Calculated properties

With r2SCAN-D4/SMD//B3LYP-D4 with 12 explicit outer waters, we obtain for the aqueous half-reaction [Mn(H2O)6]³⁺ + e⁻ ⇌ [Mn(H2O)6]²⁺ (remark: the method's mean absolute error on like measurements is 0.30 V) a standard-state reduction potential referenced to SHE of 0.96 V. With ωB97M-V//ωB97X-D3(BJ), we obtain for gas-phase ligand exchange between PtCl2(CO)2 and SiH(CH3)3 to form PtHCl(CO)2 and SiCl(CH3)3 (remark: not checked against measurements; a far lower saddle may exist) an activation enthalpy ΔH‡ at 298 K for the singlet pathway from isolated reactants of 82.0 kJ/mol. With DFT-PBEsol, we obtain for a single vacancy on the (10-12) face of hexagonal close-packed ruthenium (bulk-terminated, minimum-surface-energy termination) (remark: not checked against measurements) a bulk-referenced formation energy of 0.87 eV. Calculations on W(CO)6 on a (2×2)-O overlayer at fcc hollows on Ir(111), θ_O = 1/4 ML (non-dissociative adsorption, θ = 0.98 nm⁻²) with vdW-DF2 (remark: not checked against measurements; at best metastable, as a reacted form is lower in r2SCAN+rVV10) yield an electronic adsorption energy ΔE_ads, exothermic negative of -0.54 eV.